Simulation summary

OH-terminated amorphous SiO2 (4.1 OH nm⁻²), reaction O-H* + Ru(cymene)(chd) → O-Ru(chd)(cymene·H)* (Ru(cymene)(chd) = (1,3-cyclohexadiene)(p-cymene)ruthenium) at a full inhibitor layer of bis(dimethylamino)dimethylsilane (bound by SiMe2(NMe2)2 + H* → SiC4H12N* + C2H7N; 2.1 per nm²), supercell area of 1.45 nm² by rev-vdW-DF2//r²SCAN+rVV10 (remark: not checked against measurements; from a constrained structure, not a true saddle; one patch of a glass that a learned potential made; the slab has a lower form) => transition-state level, with the zero of energy at the separated reactants 1.47 eV, activation energy Ea referenced to the adsorbed state 2.20 eV, transition-state destabilization by the inhibitor (positive if raised), inhibited minus uninhibited surface at their respective best sites 1.21 eV